Calculated properties

wurtzite GaN (space group P63mc), Sn on Ga's site next to interstitial N, charge 0 by r2SCAN -> Q_N (Bader, single atom at r = 1.0 Å from the defect centre) -1.19 e, Q_N (Bader, single atom at r = 1.5 Å from the defect centre) -1.19 e, Q_N (Bader, single atom at r = 2.4 Å from the defect centre) -1.59 e, Q_N (Bader, single atom at r = 2.5 Å from the defect centre) -1.61 e, q_Bader(Ga) for one atom 2.5 Å from the defect center (lower of 2 distinct values at this distance) 1.60 e, q_Bader(Ga) for one atom 2.5 Å from the defect center (higher of 2 distinct values at this distance) 1.70 e
Zr3Al (space group Pm-3m), stoichiometric crystal by PBEsol + transition-state theory with r2SCAN vibrations (remark: the same calculation in r2SCAN missed its lab check on diffusion in compounds; leaves out a mechanism that could be faster; a lower path may exist) -> local Arrhenius slope at 300 °C, as an activation energy, of the net-transport (not tracer) diffusivity of Al 3.97 eV, log10 of the mass-transport (non-tracer) diffusion coefficient of Al in cm²/s at 100 °C -52.7, log10 of the mass-transport (non-tracer) diffusion coefficient of Al in cm²/s at 300 °C -34.0, log10 of the mass-transport (non-tracer) diffusion coefficient of Al in cm²/s at 400 °C -28.8
amorphous SiO2 surface with an OH density of 4.1 nm⁻², reaction Hhfac → hfac* + H* (by O-H scission, opening one of the surface's Si-O bonds; Hhfac = hexafluoroacetylacetone (enol)), 1.45 nm² surface unit cell, gas-phase pressure of 10 Pa by transition-state theory on optB88-vdW//r2SCAN+rVV10 (remark: r2SCAN+rVV10 missed its lab check on sticking probabilities; one patch of a glass that a learned potential made; the slab has a lower form; with estimated vibrations) -> log10 of the rate constant from the adsorbed state in s⁻¹ at 250 °C 0.9
aqueous conversion of [RuF5(H2O)]²⁻ (octahedral, doublet) to [RuF5]²⁻ (square pyramidal, quartet), liquid water as the balancing species by LC-ωPBE-D3(BJ)/SMD//B3LYP-D4 with no outer waters (remark: not checked against measurements) -> ΔG⦵ at 25 °C 31.5 kJ mol⁻¹
amorphous HfO2 surface with an OH density of 6.7 nm⁻², reaction O-H* + Hf(OtBu)4 → O-Hf(OtBu)3* + tBuOH (Hf(OtBu)4 = tetrakis(tert-butoxo)hafnium) at a full inhibitor layer of butylphosphonic acid (bound by BuPO3H2 + OH* → PC4H10O3* + H2O; 3.3 per nm²), less one molecule per cell,, A = 1.19 nm² per cell by HSE06-D3(BJ)//r2SCAN+rVV10 (remark: not checked against measurements; a surface atom is drawn up, over an unknown barrier; one patch of a glass that a learned potential made; the separated products may be too high) -> reaction energy to the fully separated products, referenced to the separated reactants 0.15 eV
tetragonal (P42/nmc) Hf0.5Zr0.5O2 with Ca on 3.12% of the cation sites and compensating vacancies on 1.56% of the O sites, clamped to the polar phase's (001) plane at 0% biaxial strain, in its own lowest orientation, one quasi-random Zr16Hf15CaO63 cell by PBEsol (remark: not checked against measurements) -> calculated energy gap (counting any defect levels) 3.99 eV
wurtzite ZnO (space group No. 186), Va_Zn–H_i complex, charge +1, spin 1, about Cs symmetry, nucleus: O with 3 Zn at 2.01 to 2.02 Å, with the most spin, mean of 2 alike by HSE06 -> Np↑ − Np↓ in the atom's PAW sphere 0.671 electrons
model 2 of the SiO2/Si(001) interface, Si atom (bonded to 1 H at 1.53 Å, 1 O at 1.75 Å and 3 Si at 2.34 to 2.53 Å; bonded to the added H; 2.3 Å into the Si from the interface) at a regular Si-Si bond with added H (charge -1; 1.6 Å into the Si from the interface) in a stack by r2SCAN ΔSCF on HSE06 geometries (remark: atoms' shifts narrowly missed their lab check; one small model of the interface; the frozen core made Si's shifts 12% too large in test molecules) -> Si 2p core-level shift relative to the same atom in the defect-free structure -0.96 eV